one argon atom introduced into the amorphous TiSi structure, one cell, lowest-energy site, 5 × Ti at 2.63, 3.04, 3.14, 3.18, 3.26 Å by r2SCAN meta-GGA (remark: a most stable site has a host atom moved to another place, and a lower one may have been missed; a learned potential made the glass) -> Bader charge of Ar -0.16 e, rough partial volume of Ar 26.7 Å³, largest displacement of a host atom (one of Si) 2.47 Å
LaAlO3 in non-crystalline form, one Ar atom, energetically preferred site in one glass model, centered 1.93 Å from the nearest atom of the unperturbed network, closest approach Ar–O at 2.83 Å, guest at rest by r²SCAN+rVV10 (remark: a learned potential made the glass; bonds of the glass change) -> Bader charge of Ar -0.03 e, largest displacement of an atom of the glass 1.70 Å, strain energy of the glass 0.83 eV, strain energy that stays once the gas is removed 0.73 eV